Computed values

With r2SCAN meta-GGA, we obtain for Fe7Pt6 (R-3m) an average Bader volume per Fe atom of 10.1 Å^3 and an average Bader volume per Pt atom of 17.6 Å^3.

With r2SCAN meta-GGA, we obtain for LaMg<sub>6</sub>Ga<sub>2</sub> (P4/mmm, #123) an average Bader volume per La atom of 25.5 Å^3, an average Bader volume per Mg atom of 16.9 Å^3 and an average Bader volume per Ga atom of 39.0 Å^3.

With r2SCAN meta-GGA, we obtain for CsAc(SeO<sub>3</sub>)<sub>2</sub> (C2/c, #15) an average Bader volume per Cs atom of 35.9 Å^3, an average Bader volume per Ac atom of 21.9 Å^3, an average Bader volume per Se atom of 16.6 Å^3 and an average Bader volume per O atom of 17.6 Å^3.

With r2SCAN meta-GGA, we obtain for Mg<sub>7</sub>Sn (P-6m2, #187) an average Bader volume per Mg atom of 13.1 Å^3 and an average Bader volume per Sn atom of 54.3 Å^3.